{"compound": "In₆Rh₃Te", "space_group": "Fmm2, #42", "method": "RPBE", "remark": "+2.18 eV and +1.97 eV on other faces", "difference in adsorption energy (O minus CO) calculated with the RPBE functional [eV]": 2.29}
{"compound": "C49 TiSi2", "space_group": "Cmcm", "method": "RPBE", "difference in adsorption energy (O minus CO) calculated with the RPBE functional [eV]": 0.04}